Relaxed structures from a DFT study of the aqueous cleavage of the Si-O bond of Si(OSiH3)2(O⁻)-OSiH3 (a cluster model of SiO2 in an alkali) by HF; 3 further explicit waters

They can include metastable forms and fragments. Learned potentials proposed many of the starting structures.

The reactants' complex (1 F, 16 H, 7 O and 4 Si atoms, charge -1, singlet), relaxed in B3LYP-D4 in a continuum of water:
28
pbc="F F F"
O 2.021 -0.564 -0.589
Si 0.619 -0.931 0.107
O 0.087 0.27 1.094
Si 0.348 0.845 2.627
O 0.852 -2.271 0.996
Si 0.19 -3.625 1.661
O -0.553 -1.187 -0.987
Si -2.151 -1.306 -1.365
F 2.264 1.616 -1.747
O -1.33 2.313 -0.475
O -0.067 1.808 -2.882
O 1.391 3.413 0.011
H 1.788 1.131 2.824
H -0.097 -0.167 3.615
H -0.448 2.082 2.772
H -1.116 -3.91 1.019
H -0.005 -3.409 3.114
H 1.117 -4.758 1.443
H -2.413 -0.486 -2.57
H -2.979 -0.822 -0.234
H -2.472 -2.724 -1.647
H 2.133 0.334 -1.07
H -0.282 0.949 -3.272
H -1.004 1.593 0.093
H 0.853 1.704 -2.508
H -0.954 2.107 -1.365
H 1.774 2.759 -0.625
H 0.433 3.235 -0.041

The products' complex (1 F, 16 H, 7 O and 4 Si atoms, charge -1, singlet), relaxed in B3LYP-D4 in a continuum of water:
28
pbc="F F F"
O 0.232 -0.57 -1.035
Si 0.127 -1.699 0.066
O 0.966 -1.382 1.428
Si 2.065 -0.386 2.146
O -1.395 -2.082 0.502
Si -2.986 -1.664 0.456
O -0.245 1.856 -0.319
Si -1.268 2.101 0.948
F 0.746 -3.096 -0.479
O 2.471 2.507 -0.629
O 2.677 0.042 -1.974
O -1.474 -0.605 -3.116
H 3.305 -0.323 1.338
H 2.368 -0.944 3.484
H 1.502 0.976 2.293
H -3.469 -1.446 1.839
H -3.752 -2.767 -0.171
H -3.167 -0.421 -0.334
H -0.724 3.194 1.79
H -1.395 0.864 1.762
H -2.623 2.492 0.478
H -0.078 0.898 -0.624
H 1.776 -0.231 -1.648
H 2.676 1.672 -1.106
H 3.292 -0.573 -1.548
H 1.513 2.412 -0.441
H -2.293 -0.23 -2.762
H -0.844 -0.595 -2.346

An intermediate (1 F, 16 H, 7 O and 4 Si atoms, charge -1, singlet), relaxed in B3LYP-D4 in a continuum of water:
28
pbc="F F F"
O -0.506 0.832 1.658
Si -0.614 -0.711 0.99
O 0.715 -1.728 0.924
Si 1.357 -2.871 1.912
O -2.081 -1.273 0.42
Si -2.781 -1.279 -1.067
O -0.181 -0.03 -0.581
Si 1.052 -0.447 -1.577
F -1.014 -1.34 2.566
O 1.393 3.527 -1.22
O -1.122 2.429 -1.23
O 1.871 2.254 1.257
H 0.408 -3.986 2.157
H 1.781 -2.299 3.215
H 2.554 -3.412 1.223
H -3.121 0.088 -1.53
H -1.93 -1.941 -2.086
H -4.041 -2.054 -0.939
H 0.925 0.405 -2.789
H 0.987 -1.865 -2.014
H 2.39 -0.193 -0.985
H -0.713 0.846 2.603
H 1.87 3.113 -1.955
H 0.469 3.176 -1.289
H -1.616 2.787 -0.477
H -0.853 1.518 -0.948
H 1.767 2.699 0.388
H 1.033 1.756 1.377
